Computed values

LaTi2MgC [P4/mmm] / HSE06 / mean atomic volume: 19 A^3/atom
As4Se3O4 [Amm2] / r2SCAN / mean atomic volume: 17 A^3/atom
Cu3AgCl4 [I-42m, tetragonal], +1.6% biaxial strain parallel to (001) / r2SCAN / mean atomic volume: 21 A^3/atom
TiNb2Al9 [Fmmm, orthorhombic], at a pressure of 2.5 GPa / PET-OMat-S (machine-learned potential) / mean atomic volume: 16 A^3/atom